DFT results

[r2SCAN] monoclinic HfO2 [P21/c], Mg-Ca pair (MgHf–CaHf) (remark: Ca_Hf–Mg_Hf(-4) may not be converged): pair binding energy (> 0 is attractive) for Ca_{Hf}^2- + Mg_{Hf}^2- → (Ca_{Hf}–Mg_{Hf})^4- = -0.65 eV